Calculated properties

Crystal; Space group; Case; Theory; Remark; ω_max(Γ) [cm⁻¹]
tetragonal ordered Cd0.5Hg0.5Se; P-4m2; biaxially strained by +1% in the (001) plane; Stillinger-Weber (force field); without LO-TO splitting; 242
sinoite (disilicon dinitride oxide); -; 8 GPa; DFT-LDA; without LO-TO splitting; 1053
tetragonal ordered W0.5Mo0.5O3; P4cc; biaxially strained by -1.6% in the (001) plane; GGA-PBEsol; without LO-TO splitting; 1037
rhombohedral ordered K0.5Li0.5TaO3; R32; -; GGA-PBEsol; without LO-TO splitting; 928